Computed values

* ordered V3Al0.5Ga0.5 (No. 38): BEEF-vdW (remark: doubtful: it includes the strain energy of another functional's geometry) formation energy from the elements -0.17 eV per atom
* Ba4Zn6TlGaSn8 (No. 121): PET-OMat-S (machine-learned potential) formation energy from the elements -0.40 eV per atom